DFT results

| crystal | space group | system | theory | remark | result |
|---|---|---|---|---|---|
| Ti2TeSe6 | C2/m, #12 | - | r2SCAN+rVV10 | - | E_exfol 18.0 meV/Å²; exfoliation energy E_exf 71 meV per atom; interlayer binding energy for an energetically more favourable stacking 19.7 meV/Å² |
| Sc3PtAl3Ge2(10-10) | P-62m, #189 | outermost layer Sc, subsurface Ge | r2SCAN | - | WF 3.4 eV |
| YRu4Sn6(101) | I-42m, #121 | outermost layer half a layer of Sn, subsurface Ru | r2SCAN | - | WF 4.4 eV |
| zinc-blende boron nitride | - | F_i diffusion, singly negative | HSE06 | r2SCAN's barrier changed by -0.42 eV from the smaller supercell to the larger, so it may not be converged in the cell's size | 3D migration energy barrier E_m 1.13 eV |
| In3SbS6(100) | P2_1/m, #11 | outermost layer 2 S, subsurface In and, on the other side, outermost layer In, subsurface 2 S | r2SCAN+rVV10 | - | mean surface excess energy per unit area 0.39 J/m2; position of filled surface states above the valence band edge 0.31 eV; energy separation of unfilled surface states below the conduction-band bottom 0.46 eV; mean tensile surface stress averaged over in-plane directions 0.4 N/m |
| Li3BS3 (lithium orthothioborate) | Pnma, #62 | H interstitial defect, in the growth limit that most favours this defect | r2SCAN with HSE06 band edges | - | defect formation energy at mid-gap 1.34 eV |
| NiAs-type scandium monotelluride(10-10) | - | outermost layer Te, subsurface 2 Sc | r2SCAN+rVV10 | - | specific surface energy 0.8 J/m2 |
| ordered Sr0.0625Ca0.9375(100) | P4/mmm, #123 | outermost layer SrCa7, subsurface 8 Ca and, on the other side, outermost layer 8 Ca, subsurface SrCa7 | r2SCAN | - | mean surface excess energy per unit area 0.48 J/m2; mean tensile surface stress averaged over in-plane directions 0.3 N/m |
| MgGa2SnAs4 | I-42m, #121 | Tb replacing Mg | r2SCAN+rVV10 with HSE06 band edges | 4f levels left out | donor level (+/0) above E_v 1.16 eV; donor level (+/0) below E_c 0.01 eV |
| α-SnO | P4/nmm | F on O's site next to Ga on Sn's site | HSE06 | - | spin magnetic moment in the +2 charge state 0 Bohr magnetons; spin magnetic moment in the 0 charge state 0 Bohr magnetons |
| ScCrPd6 | P4/mmm | (112) surface, ending in ScCrPd6 over ScCrPd6 | r2SCAN | - | specific surface energy 1.6 J/m2 |
| m-hafnium oxide | - | defect pair of La replacing Hf and La replacing Hf | HSE06 | the host may rearrange around La_Hf–La_Hf(+1); a lower state of La_Hf–La_Hf(+1) may be missing; the host may rearrange around La_Hf–La_Hf(0) | donor level (+/0) above E_v 0.40 eV; donor level (+/0) below E_c 5.29 eV |
| hexagonal barium aluminate(10-11) | P6_3, #173 | outermost layer 3 O, subsurface Al, from the bulk band edges | HSE06 | - | electron affinity χ 1.0 eV |
| pyrite-type manganese ditelluride(210) | Pa-3, #205 | outermost layer Mn, subsurface Te and, on the other side, outermost layer Te, subsurface Te and Mn | r2SCAN+rVV10 | - | mean surface excess energy per unit area 0.58 J/m2; mean tensile surface stress averaged over in-plane directions 0.9 N/m |
| Zn0.857Ge0.143Te | F-43m | random alloy | r2SCAN+rVV10 | - | formation energy per atom -0.4 eV atom⁻¹ |
| CaNi4Sn2(101) | I4/mcm, #140 | outermost layer Ni, subsurface Sn | r2SCAN | - | specific surface energy 1.4 J/m2 |
| KLaTe2 | R-3m, #166 | Zr replacing La | DD-RSH-CAM | further charges may be stable | donor level (+/0) above E_v 1.89 eV; donor level (+/0) below E_c 0.67 eV |
| CuAu-I ordered InGaAs2 | P-4m2 | In vacancy, an ordered alloy | HSE06 | v_In can rearrange into a lower defect | acceptor level (0/−) above E_v 0.07 eV; acceptor level (0/−) below E_c 0.56 eV; double acceptor level (−/2−) above E_v 0.46 eV; double acceptor level (−/2−) below E_c 0.17 eV |
| Ti3TaC4 | Cmmm | - | r2SCAN | - | Ti–C nearest-neighbor distance 2.17 Å; Ta–C nearest-neighbor distance 2.19 Å |
| CrSnO4 | P2_1/c, #14 | - | r2SCAN | - | spontaneous magnetization 0.36 T |
| Ba5Nb2.5Ta1.5O15 | P-3m1, #164 | random alloy | HSE06 | - | calculated bandgap 4.2 eV |
| sapphire (alumina) | - | defect pair of Cl replacing O and C replacing Al | r2SCAN | C_Al–Cl_O can rearrange into a lower defect | metastable acceptor level (0/−) above E_v 4.57 eV |
| zinc-blende InP | F-43m | interstitial Ag | r2SCAN+rVV10 with HSE06 band edges | - | donor level (+/0) above E_v 1.41 eV; donor level (+/0) below E_c 0.01 eV |
| spinel CdSc2Se4 | - | Cd-site vacancy | r2SCAN+rVV10 with HSE06 band edges | further charges may be stable | transition level (2+/2−) above E_v 0.23 eV; transition level (2+/2−) below E_c 1.13 eV |